DFT results

Compound	Space group	System	Theory	Atomic volume [A^3/atom]
LuAgS2	I4_1/amd, No. 141	+1.6% biaxial strain in the (100) plane	PBEsol	20.6